1. oxygen vacancy near the a-La2O3/a-HfO2 interface, with the Fermi level at the a-La2O3 VBM and O2 molecules as reference state, 5.4 Å into a-HfO2 from interface 1, 3 hafnium neighbors: HISS (remark: one site in one model; not checked against measurements) formation energy (charge 0) 6.34 eV, formation energy (charge -2) 15.62 eV
2. thermal ALD of molybdenum films on Mo(111) from MoO2Br2, with Si2H6 as the second reactant, doses: 10 Pa for 2 s then 100 Pa for 10 s, with 5 s purges: a mean-field microkinetic model on RPBE//rev-vdW-DF2 (worse than guessing on published processes) (remark: this model missed its lab check; a real surface may go on oxidising; no growth of Mo, with solid SiO2 favoured; that may be false, as this functional puts deposition too far uphill) net Mo growth per cycle (100 °C) 0.00 atoms/nm², net Mo growth per cycle (200 °C) 0.00 atoms/nm², net Mo growth per cycle (300 °C) 0.00 atoms/nm², net Mo growth per cycle (400 °C) 0.00 atoms/nm²
3. gaseous AlMe2(OCH2CF3), name: dimethyl(2,2,2-trifluoroethoxo)aluminium: binary-encounter-Bethe (BEB) theory on G0W0 levels//ωB97X-D3(BJ) (remark: not checked against measurements) total electron-impact ionization cross section at 100 eV 17.9 Å², total electron-impact ionization cross section at 200 eV 15.0 Å², total electron-impact ionization cross section at 500 eV 9.20 Å², total electron-impact ionization cross section at 1000 eV 5.69 Å²
4. Ge(100)-(2×1), with one H on each dimer atom, etch step (*Ge)GeI3 → *GeI + GeI2(g) (GeI2 leaving; once the site has reacted with 2 HI), 1.28 nm² cell: transition-state theory on rev-vdW-DF2//r²SCAN+rVV10 (remark: r2SCAN+rVV10 missed its lab check on barriers; the products lie above the transition state; this method's largest rise lies between other states) log10 of the rate constant of crossing the barrier in s⁻¹ (25 °C) 7.3, log10 of the rate constant of crossing the barrier in s⁻¹ (250 °C) 9.7, log10 of the rate constant of crossing the barrier in s⁻¹ (600 °C) 11.0
5. monoclinic hafnium oxide, C_O-Y_Hf, charge +2, spin 1/2, on the O site with 3 Hf at a mean 2.08 Å, about C1 symmetry, nucleus: Y with 6 O at 2.14 to 2.29 Å and 1 C at 2.66 Å, part of the defect, 2.66 Å from the atom with the most spin: DD-PBE0 on HSE06 geometries (remark: the isotropic part lacks core polarization) isotropic ⁸⁹Y hyperfine coupling a 1.78 MHz, axial ⁸⁹Y hyperfine coupling b (A∥ = a + 2b) -0.22 MHz
6. cleavage of a bond to H in BH2N(C(CH3)(NCH3))(CH3)* forming BHN(C(CH3)(NCH3))(CH3)* and H* on ruthenium (10-11): optB88-vdW//rev-vdW-DF2 (remark: the same calculation in rev-vdW-DF2 missed its lab check; a lower, chelated state may have been missed) activation barrier from the adsorbed reactant 0.21 eV
7. diffusion of silver atoms along the Σ9 coincidence-site-lattice symmetric tilt boundary (221)[1-10] in fcc rhodium: RPBE (remark: the same calculation in r2SCAN missed its lab check) migration barrier of the pair of substitutional Ag and a vacancy on Rh sites (along [1-10]) 1.50 eV, migration barrier of the pair of substitutional Ag and a vacancy on Rh sites (along [11-4]) 1.78 eV, migration barrier of the Ag interstitial or interstitialcy (along [1-10]) 1.15 eV, migration barrier of the Ag interstitial or interstitialcy (along [11-4]) 1.47 eV
8. Ga-Zn-O in the amorphous phase (Ga:Zn at. ratio 1:2), H atom (neighbours Zn at 1.62 Å (which has 2 O), Zn at 1.69 Å (3 O); nearest O at 2.67 and 2.75 Å) at an O vacancy holding one H (charge 0; as H on metal; the missing O was bonded to 1 Ga and 2 Zn; nearest metals Zn at 1.2 Å, Ga at 1.7 Å, Zn at 2.5 Å, Zn at 3.3 Å and Ga at 3.4 Å): DFT-r2SCAN (remark: not checked against measurements; a learned potential made the glass; it may ionize in a larger cell; this form is never the stable one in HSE06) isotropic ¹H hyperfine coupling 218 MHz, principal ¹H hyperfine value (smallest in size) 211 MHz, principal ¹H hyperfine value (middle in size) 213 MHz, principal ¹H hyperfine value (largest in size) 228 MHz
9. oxygen-vacancy–nitrogen complex near the interface of an amorphous HfO2 film on amorphous SiO2, d_int = 0.3 Å (in a-HfO2, from interface #1): DFT-HSE06 (remark: one site in one model; not checked against measurements) binding energy (positive if bound) relative to a free N atom (charge +1 before and after) 4.19 eV, binding energy (positive if bound) relative to a free N atom (charge 0 before and after) 4.85 eV, binding energy (positive if bound) relative to a free N atom (Fermi level at the CBM of amorphous HfO2) 8.83 eV
10. Zn(C2H5)2 coadsorbed with acac on Ir(111) (acac preadsorbed at 3.1 nm⁻²), 1.61 nm² cell, acac: acetylacetonate: optB88-vdW//rev-vdW-DF2 (remark: the same calculation in rev-vdW-DF2 missed its lab check on clean surfaces; it may split as it lands; an adsorbed state may be short-lived; the layer has a lower arrangement that the search missed; the search may have missed a lower arrangement of the layer; the clean surface's cell may differ in width; it binds differently on the clean surface) change in adsorption energy from the clean surface (positive if weaker) 1.18 eV
11. gas-phase ligand exchange between BH(CH3)2 and SiH4 to form BH2CH3 and SiH3CH3: transition-state theory with Eckart tunneling on PBE0-D3(BJ)//ωB97X-D3(BJ) (remark: not checked against measurements) log10 of the rate constant in cm³ molecule⁻¹ s⁻¹ (100 °C, high-pressure limit) -25.6, log10 of the rate constant in cm³ molecule⁻¹ s⁻¹ (200 °C, high-pressure limit) -23.1, log10 of the rate constant in cm³ molecule⁻¹ s⁻¹ (300 °C, high-pressure limit) -21.5, log10 of the rate constant in cm³ molecule⁻¹ s⁻¹ (400 °C, high-pressure limit) -20.3
12. nickel disilicide (Fm-3m, No. 225), Ti_i center: DFT-r2SCAN (remark: not checked against measurements; the real crystal may never be dilute in its defects) formation energy relative to that of Ti's most stable site (extreme Si-rich limit, where a native defect costs no energy) 0.26 eV